Simulation summary

compound, symmetry, functional, calculated band gap [eV]
BaMgTe2, Pnma, HSE06, 1.95
NbVCo2Si2, No. 6, HSE06, 1.45
CsCoAmS3, No. 63, HSE06, 0.61
Cu2Al2SeS3, No. 5, HSE06, 2.85
ZrNi2Si2, No. 139, HSE06, 0.00
Cs2NaAsO4, No. 11, HSE06, 5.62
CeNiH4, No. 11, HSE06, 0.69
Ba7Au2N2, No. 12, r2SCAN, 0.00
Hf4Ni3Pt, Pmm2, r2SCAN, 0.00
C2H2F3NO, No. 19, HSE06, 6.77
Hf3TiC4, No. 221, HSE06, 0.00
Ra4AsI5, No. 71, r2SCAN+rVV10, 1.57
C24H27N3O8SZn, No. 1, HSE06, 3.50
BaSrSi, P4/nmm, HSE06, 0.28
Ag2CdSBr2, No. 36, HSE06, 2.19
Ba3W2O9, R-3c, HSE06, 5.03